Calculated properties

With GGA-PBE, we obtain for a V_As (q = 0) center in trigonal CdAs2O6 (#162) (vs. pure elements, 27 atoms/cell) an E_f of 10.19 eV. With GGA-PBEsol, we obtain for a P_i (q = 0) center in rhombohedral Ga7P4As3 (#146) (vs. pure elements, 42 atoms/cell) an E_f of 3.25 eV. Calculations on a V_N (q = 0) center (site 2 of 2) in β-Si3N4 (Si-rich limit, 28-atom supercell) with MACE-MPA-0 (machine-learned potential) yield an E_f of 2.53 eV. Calculations on a neutral Pd-on-Fe antisite (next to 4 Co, 4 Fe, 2 Ni and 2 Pd) in Fe6Co3PdNi2 (Cmmm) (24-atom cell, from the pure elements) with GGA-PBEsol yield an E_f of 0.13 eV. Calculations on a neutral Ti vacancy in TiTaAl2 (Pmmm) (32-atom cell, from the pure elements) with PET-OMat-S (machine-learned potential) yield an E_f of 1.91 eV. With GGA-PBE, we obtain for a neutral Ti vacancy (site 1 of 3) in Ba2SrTi3O9 (P4mm) (30-atom cell, from the pure elements) an E_f of 14.32 eV. Calculations on a neutral H interstitial in GaInN2 (P3m1) (36-atom cell, from the pure elements) with PBE+rVV10L (remark: doubtful: it includes the strain energy of another functional's geometry) yield an E_f of 1.26 eV. Calculations on a V_Si (q = 0) center (next to 3 C) in trigonal CSi3 (#156) (C-rich limit, 36-atom supercell) with GGA-PBEsol yield an E_f of 1.57 eV. Calculations on a neutral As-on-Nb antisite (next to 2 As and 4 P) in TaNbAsP (Cm) (36-atom cell, from the pure elements) with GGA-PBEsol (remark: doubtful) yield an E_f of 4.20 eV. Calculations on a V_Sb (q = 0) center in marcasite-type RuSb2 (-2.4% biaxial (001) strain, 24-atom supercell, Sb-rich conditions) with MACE-MPA-0 (machine-learned potential) yield an E_f of 3.06 eV. Calculations on a V_Cu (q = 0) center in trigonal AgCuAl (#156) (vs. pure elements, 27 atoms/cell) with LAK (remark: doubtful: it includes the strain energy of another functional's geometry) yield an E_f of 0.60 eV. Calculations on a V_B (q = 0) center (site 4 of 5) in monoclinic Al3B5N8 (#8) (vs. pure elements, 32 atoms/cell) with PET-OMat-S (machine-learned potential) yield an E_f of 6.94 eV. Calculations on a Cu_i (q = 0) center in triclinic Ga5AlP6 (#1) (vs. pure elements, 24 atoms/cell) with RPBE (remark: doubtful: it includes the strain energy of another functional's geometry) yield an E_f of 2.35 eV. With MACE-MPA-0 (machine-learned potential), we obtain for a neutral Mg vacancy (site 1 of 2) in Mg4GeSiO8 (P3m1) (28-atom cell, from the pure elements) an E_f of 7.36 eV. With GGA-PBEsol, we obtain for a V_C (q = 0) center in trigonal TaNbC (#156) (vs. pure elements, 27 atoms/cell) an E_f of 3.02 eV. With r2SCAN+D3(BJ), we obtain for a V_S (q = 0) center (site 5 of 8) in trigonal NbW2MoS8 (#156) (vs. pure elements, 36 atoms/cell) an E_f of 3.43 eV. Calculations on a neutral Cu vacancy in stannite Cu2ZnGeS4 (I-42m) (32-atom cell, from the pure elements) with optB88-vdW (remark: doubtful: it includes the strain energy of another functional's geometry) yield an E_f of 0.56 eV. Calculations on a neutral Ti vacancy in TiPt2S2Se4 (P3m1) (36-atom cell, from the pure elements) with PET-MAD-S 1.6 (machine-learned potential) (remark: doubtful: it includes the strain energy of another functional's geometry) yield an E_f of 5.93 eV. With GGA-PBEsol, we obtain for a Co_i (q = 0) center in fluorite-type CoSi2 (Co-rich limit, 24-atom supercell) an E_f of -0.51 eV. With BLYP, we obtain for a neutral Al-on-V antisite in Al3V3N8 (P-6) (28-atom cell, from the pure elements) (remark: doubtful: it includes the strain energy of another functional's geometry) an E_f of 0.54 eV. With GGA-PBEsol, we obtain for a V_Os (q = 0) center in trigonal TiOsP (#157) (vs. pure elements, 27 atoms/cell) an E_f of 0.80 eV. With SCAN, we obtain for an O_i (q = 0) center in Si-I (vs. pure elements, 32 atoms/cell) (remark: doubtful: it includes the strain energy of another functional's geometry) an E_f of -2.71 eV. With GGA-PBEsol, we obtain for a Li_i (q = 0) center in rhombohedral Sc4AlN5 (#166) (vs. pure elements, 40 atoms/cell) (remark: doubtful: it includes the strain energy of another functional's geometry) an E_f of 1.89 eV. With PW91, we obtain for a Si_Nb (q = 0) center in orthorhombic TiNbSi4 (#22) (vs. pure elements, 36 atoms/cell) (remark: doubtful: it includes the strain energy of another functional's geometry) an E_f of 4.49 eV. Calculations on a V_S (q = 0) center (next to 3 Mo) in hexagonal SnMoS4 (#187) ((0001) biaxial strain ε = +2.4%, 24-atom cell, relative to the pure elements) with rev-vdW-DF2 yield an E_f of 3.50 eV. Calculations on a Li_i (q = 0) center in trigonal WMoSe2Te2 (#156) (vs. pure elements, 24 atoms/cell) with PET-OMat-S+D3(BJ) (machine-learned potential) yield an E_f of -0.52 eV. With MACE-MPA-0+D3(BJ) (machine-learned potential), we obtain for a V_Ge (q = 0) center in chalcopyrite ZnGeAs2 (vs. pure elements, 32 atoms/cell) an E_f of 2.32 eV. Calculations on a H_i (q = 0) center in cubic Al3GaN4 (#221) (vs. pure elements, 32 atoms/cell) with GGA-PBEsol yield an E_f of 3.96 eV. With PET-MAD-S 1.6 (machine-learned potential), we obtain for a H_i (q = 0) center in hcp Rh (#194) (vs. pure elements, 36 atoms/cell) an E_f of 0.27 eV. With GGA-PBEsol, we obtain for a Ge_i (q = 0) center in rhombohedral MgGeN2 (#160) (vs. pure elements, 28 atoms/cell) an E_f of 3.60 eV. With r²SCAN, we obtain for a neutral O vacancy (next to 1 Al) in In2GaAlO6 (P-6m2) (30-atom cell, from the pure elements) (remark: doubtful: it includes the strain energy of another functional's geometry) an E_f of 5.14 eV. Calculations on a Zr_Hf (q = 0) center (site 1 of 2) in orthorhombic Hf2ZrTiO8 (#25) (vs. pure elements, 24 atoms/cell) with GGA-PBE (remark: doubtful) yield an E_f of 0.31 eV.